## amorphous In-Ga-Zn-O (In:Ga:Zn = 4:2:3), Zn atom (neighbours O at 1.89, 2.00, 2.02 and 2.03 Å; nearest metal Zn at 2.76 Å; 5.36 Å from the defect) at an O vacancy holding one H (charge 0; as H on metal; the missing O was bonded to 2 In and 2 Zn; nearest metals In at 1.9 Å, Zn at 2.2 Å, In at 2.3 Å, Zn at 2.3 Å and In at 3.3 Å)
HSE06 on r2SCAN geometries results
remark: not checked against measurements; a learned potential made the glass; the isotropic part lacks core polarization; this form is never the stable one in HSE06
isotropic value of the ⁶⁷Zn hyperfine A tensor: 6.9 MHz
⁶⁷Zn hyperfine tensor eigenvalue closest to zero: 6.4 MHz
principal ⁶⁷Zn hyperfine coupling constant of intermediate magnitude: 6.6 MHz
largest-magnitude ⁶⁷Zn A-tensor principal component: 7.7 MHz

## amorphous oxide of Ga and Zn in the atomic ratio 1:2, Zn atom (neighbours O at 1.93, 2.06, 2.09 and 2.14 Å; nearest metal Zn at 2.76 Å; 2.09 Å from the defect) at an O vacancy holding one H (charge 0; as H on metal; the missing O was bonded to 2 Ga and 1 Zn; nearest metals Ga at 1.7 Å, Ga at 2.0 Å, Zn at 2.1 Å, Zn at 2.5 Å and Zn at 3.4 Å)
HSE06 on r2SCAN geometries results
remark: not checked against measurements; a learned potential made the glass; the isotropic part lacks core polarization; this form is never the stable one in HSE06
isotropic value of the ⁶⁷Zn hyperfine A tensor: 108 MHz
⁶⁷Zn hyperfine tensor eigenvalue closest to zero: 99.0 MHz
principal ⁶⁷Zn hyperfine coupling constant of intermediate magnitude: 102 MHz
largest-magnitude ⁶⁷Zn A-tensor principal component: 123 MHz

## amorphous In-Ga-Zn-O (In:Ga:Zn = 3:2:1), Zn atom (neighbours O at 1.98, 2.01, 2.09 and 2.28 Å; H at 1.74 Å; nearest metal Ga at 3.19 Å; 1.74 Å from the defect) at an O vacancy with one H 2.8 Å away (charge 0; as H on metal; the missing O was bonded to 1 In, 1 Ga and 2 Zn; the metals nearest to the vacant site are Ga at 2.0 Å, In at 2.0 Å, Zn at 2.2 Å, Zn at 2.5 Å and In at 3.6 Å)
LAK on r2SCAN geometries results
remark: not checked against measurements; a learned potential made the glass; it may ionize in a larger cell; the isotropic part lacks core polarization; this form is never the stable one in HSE06
isotropic value of the ⁶⁷Zn hyperfine A tensor: -20.4 MHz
⁶⁷Zn hyperfine tensor eigenvalue closest to zero: -17.6 MHz
principal ⁶⁷Zn hyperfine coupling constant of intermediate magnitude: -20.2 MHz
largest-magnitude ⁶⁷Zn A-tensor principal component: -23.3 MHz

## amorphous oxide of In and Zn in the atomic ratio 2:1, Zn atom (neighbours O at 1.87, 1.94 and 2.00 Å; nearest metal In at 2.96 Å; 2.36 Å from the defect) at an O vacancy with one H 2.7 Å away (charge 0; as H on metal; the missing O was bonded to 3 In; the metals nearest to the vacant site are In at 1.7 Å, Zn at 2.4 Å, In at 2.5 Å, Zn at 2.5 Å and Zn at 3.2 Å)
HSE06 on r2SCAN geometries results
remark: not checked against measurements; a learned potential made the glass; the structure isn't a minimum in HSE06; it may ionize in a larger cell; the isotropic part lacks core polarization; this form is never the stable one in HSE06
isotropic value of the ⁶⁷Zn hyperfine A tensor: -10.0 MHz
⁶⁷Zn hyperfine tensor eigenvalue closest to zero: -3.4 MHz
principal ⁶⁷Zn hyperfine coupling constant of intermediate magnitude: -11.1 MHz
largest-magnitude ⁶⁷Zn A-tensor principal component: -15.6 MHz

## amorphous In-Ga-Zn-O (In:Ga:Zn = 1:1:4), Zn atom (neighbours O at 1.91, 2.03 and 2.04 Å; H at 1.73 Å; nearest metal In at 3.13 Å; 1.58 Å from the defect) at an O vacancy holding one H (charge 0; as H on metal; the missing O was bonded to 1 In and 2 Zn; nearest metals Zn at 1.6 Å, In at 2.1 Å, In at 2.5 Å, Ga at 3.0 Å and Zn at 3.0 Å)
LAK on r2SCAN geometries results
remark: not checked against measurements; a learned potential made the glass; the isotropic part lacks core polarization; this form is never the stable one in HSE06
isotropic value of the ⁶⁷Zn hyperfine A tensor: -10.6 MHz
⁶⁷Zn hyperfine tensor eigenvalue closest to zero: -8.3 MHz
principal ⁶⁷Zn hyperfine coupling constant of intermediate magnitude: -10.5 MHz
largest-magnitude ⁶⁷Zn A-tensor principal component: -12.9 MHz

## amorphous oxide of In and Zn in the atomic ratio 1:2, Zn atom (neighbours O at 1.92, 1.94 and 1.97 Å; nearest metal Zn at 2.75 Å; 1.89 Å from the defect) at an O vacancy with one H 2.7 Å away (charge 0; as H on metal; the missing O was bonded to 1 In and 3 Zn; the metals nearest to the vacant site are Zn at 1.8 Å, Zn at 1.9 Å, Zn at 1.9 Å, In at 2.6 Å and In at 2.9 Å)
LAK on r2SCAN geometries results
remark: not checked against measurements; a learned potential made the glass; it may ionize in a larger cell; the isotropic part lacks core polarization; this form is never the stable one in HSE06
isotropic value of the ⁶⁷Zn hyperfine A tensor: 110 MHz
⁶⁷Zn hyperfine tensor eigenvalue closest to zero: 99.0 MHz
principal ⁶⁷Zn hyperfine coupling constant of intermediate magnitude: 101 MHz
largest-magnitude ⁶⁷Zn A-tensor principal component: 130 MHz

## amorphous oxide of Ga and Zn in the atomic ratio 1:5, Zn atom (neighbours O at 1.94, 1.96 and 2.02 Å; nearest metal Zn at 2.54 Å; 2.83 Å from the defect) at an O vacancy holding one H (charge 0; as H on metal; the missing O was bonded to 2 Ga and 1 Zn; nearest metals Ga at 1.9 Å, Ga at 2.1 Å, Zn at 2.5 Å, Zn at 2.8 Å and Zn at 2.8 Å)
DFT-r2SCAN results
remark: not checked against measurements; a learned potential made the glass; it may ionize in a larger cell; the isotropic part lacks core polarization; this form is never the stable one in HSE06
isotropic value of the ⁶⁷Zn hyperfine A tensor: 186 MHz
⁶⁷Zn hyperfine tensor eigenvalue closest to zero: 172 MHz
principal ⁶⁷Zn hyperfine coupling constant of intermediate magnitude: 179 MHz
largest-magnitude ⁶⁷Zn A-tensor principal component: 207 MHz

## amorphous oxide of Ga and Zn in the atomic ratio 2:1, Zn atom (neighbours O at 1.90, 2.01, 2.06 and 2.11 Å; nearest metal Ga at 2.73 Å; 2.24 Å from the defect) at an O vacancy (charge +1; the missing O was bonded to 2 Ga and 1 Zn; nearest metals Ga at 1.9 Å, Zn at 2.2 Å, Ga at 2.7 Å, Ga at 3.1 Å and Ga at 3.3 Å)
DFT-r2SCAN results
remark: not checked against measurements; a learned potential made the glass; the isotropic part lacks core polarization; this form is never the stable one in HSE06
isotropic value of the ⁶⁷Zn hyperfine A tensor: 14.6 MHz
⁶⁷Zn hyperfine tensor eigenvalue closest to zero: 12.9 MHz
principal ⁶⁷Zn hyperfine coupling constant of intermediate magnitude: 14.4 MHz
largest-magnitude ⁶⁷Zn A-tensor principal component: 16.4 MHz